Simulation summary

Calculations on a Ga atom (neighbours O at 1.81, 1.83 and 1.86 Å; H at 1.61 Å; nearest metal Ga at 2.82 Å; 1.61 Å from the defect) at an O vacancy holding two H (charge 0; as two H on metals; the missing O was bonded to 2 Ga and 1 Zn; nearest metals Zn at 1.7 Å, Ga at 1.9 Å, Ga at 2.1 Å, Ga at 3.1 Å and Zn at 3.3 Å) in amorphous phase of In-Ga-Zn-O with 1:2:1 cation stoichiometry with HSE06 on r2SCAN geometries (remark: such values missed their lab check; a learned potential made the glass) yield a quadrupole interaction constant C_Q of the ⁷¹Ga nucleus of -10.2 MHz and an asymmetry ηQ of the quadrupole coupling tensor of 0.26.
With HSE06 on r2SCAN geometries, we obtain for a Ga atom (bonded to 5 O; 2.59 Å from the defect) at interstitial H (charge -1; as a hydroxyl; nearest metals Ga at 2.5 Å, Ga at 2.5 Å, Ga at 2.6 Å, Ga at 2.6 Å and Ga at 3.0 Å) in amorphous In-Ga mixed oxide with a molar In-to-Ga ratio of 1:5 (remark: such values missed their lab check; a learned potential made the glass; metals trap two of the electrons, and in HSE06 such forms are almost never as stable as charge +1) a quadrupole interaction constant C_Q of the ⁷¹Ga nucleus of -17.3 MHz.
Calculations on a Ga atom (bonded to 5 O at 1.86 to 2.01 Å) in non-crystalline Ga2O3 (defect-free, melt-quenched sample 5) with r2SCAN with semicore states (remark: such values missed their lab check; a learned potential made the glass) yield a quadrupole interaction constant C_Q of the ⁷¹Ga nucleus of 19.4 MHz.
With DFT (r2SCAN), we obtain for a Ga atom (bonded to 4 O; 3.18 Å from the defect) at interstitial H (charge -1; as a hydroxyl; nearest metals Ga at 2.4 Å, Zn at 2.5 Å, Zn at 2.7 Å, Ga at 3.2 Å and Ga at 3.2 Å) in amorphous Ga-Zn oxide (Ga:Zn = 2:1) (remark: such values missed their lab check; a learned potential made the glass; metals trap two of the electrons) a quadrupole interaction constant C_Q of the ⁷¹Ga nucleus of -15.5 MHz and an asymmetry ηQ of the quadrupole coupling tensor of 0.12.
With LAK on r2SCAN geometries, we obtain for a Ga atom (bonded to 4 O at 1.82 to 1.90 Å) in amorphous In-Ga-Zn oxide (In:Ga:Zn = 2:3:1) (defect-free, quenched sample 5) (remark: such values missed their lab check; a learned potential made the glass) a quadrupole interaction constant C_Q of the ⁷¹Ga nucleus of 15.7 MHz.
With HSE06 on r2SCAN geometries, we obtain for a Ga atom (with a share of the trapped electrons; neighbours O at 1.88, 1.91 and 1.94 Å; nearest metal Ga at 2.76 Å; 1.49 Å from the defect) at an O vacancy with one H 2.4 Å away (charge -1; as H on metal; the missing O was bonded to 3 Ga; the metals nearest to the vacant site are Ga at 1.5 Å, Ga at 1.7 Å, Ga at 2.1 Å, Ga at 3.1 Å and Zn at 3.4 Å) in amorphous Ga-Zn mixed oxide with a molar Ga-to-Zn ratio of 5:1 (remark: such values missed their lab check; a learned potential made the glass; metals trap two of the electrons) a quadrupole interaction constant C_Q of the ⁷¹Ga nucleus of -16.6 MHz and an asymmetry ηQ of the quadrupole coupling tensor of 0.85.
With HSE06 on r2SCAN geometries, we obtain for a Ga atom (with a share of the trapped electrons; neighbours O at 1.87, 1.89 and 1.89 Å; nearest metal Ga at 2.40 Å; 3.89 Å from the defect) at interstitial H (charge -1; as a hydroxyl; nearest metals Ga at 2.6 Å, In at 2.6 Å, In at 2.6 Å, Ga at 3.1 Å and In at 3.2 Å) in amorphous In-Ga mixed oxide with a molar In-to-Ga ratio of 1:1 (remark: such values missed their lab check; a learned potential made the glass; it may ionize in a larger cell; metals trap two of the electrons, and in HSE06 such forms are almost never as stable as charge +1; includes a lasting rearrangement of the glass) a quadrupole interaction constant C_Q of the ⁷¹Ga nucleus of -21.0 MHz and an asymmetry ηQ of the quadrupole coupling tensor of 0.84.
With r2SCAN with semicore states, we obtain for a Ga atom (bonded to 5 O at 1.86 to 2.05 Å) in amorphous In-Ga mixed oxide with a molar In-to-Ga ratio of 1:2 (defect-free, melt-quenched sample 6) (remark: such values missed their lab check; a learned potential made the glass) a quadrupole interaction constant C_Q of the ⁷¹Ga nucleus of 24.2 MHz.
Calculations on a Ga atom (bonded to 5 O; 3.71 Å from the defect) at an O vacancy (charge 0; the missing O was bonded to 3 Ga; nearest metals Ga at 1.4 Å, Ga at 1.7 Å, Ga at 2.0 Å, Ga at 3.3 Å and Ga at 3.7 Å) in amorphous phase of In-Ga-Zn-O with 1:4:1 cation stoichiometry with HSE06 on r2SCAN geometries (remark: such values missed their lab check; a learned potential made the glass; includes a lasting rearrangement of the glass) yield a quadrupole interaction constant C_Q of the ⁷¹Ga nucleus of -18.6 MHz.
With HSE06 on r2SCAN geometries, we obtain for a Ga atom (bonded to 5 O; 3.64 Å from the defect) at interstitial H (charge -1; as H on metal; nearest metals Zn at 1.6 Å, Zn at 1.8 Å, Ga at 2.8 Å, Zn at 2.9 Å and Zn at 2.9 Å) in amorphous Ga-Zn mixed oxide with a molar Ga-to-Zn ratio of 1:1 (remark: such values missed their lab check; a learned potential made the glass; usually not the lowest form at this charge) a quadrupole interaction constant C_Q of the ⁷¹Ga nucleus of 15.8 MHz.
With LAK on r2SCAN geometries, we obtain for a Ga atom (bonded to 5 O; 3.98 Å from the defect) at an O vacancy (charge 0; the missing O was bonded to 1 In and 2 Ga; nearest metals Ga at 1.5 Å, Ga at 1.7 Å, In at 2.7 Å, Ga at 3.3 Å and Zn at 3.6 Å) in amorphous phase of In-Ga-Zn-O with 3:2:1 cation stoichiometry (remark: such values missed their lab check; a learned potential made the glass) a quadrupole interaction constant C_Q of the ⁷¹Ga nucleus of 19.2 MHz.
With LAK on r2SCAN geometries, we obtain for a Ga atom (bonded to 5 O; 3.35 Å from the defect) at interstitial H (charge -1; as H on metal; nearest metals In at 1.8 Å, In at 2.0 Å, Ga at 2.4 Å, Ga at 3.3 Å and Ga at 3.6 Å) in amorphous In-Ga mixed oxide with a molar In-to-Ga ratio of 2:1 (remark: such values missed their lab check; a learned potential made the glass; usually not the lowest form at this charge) a quadrupole interaction constant C_Q of the ⁷¹Ga nucleus of 17.7 MHz.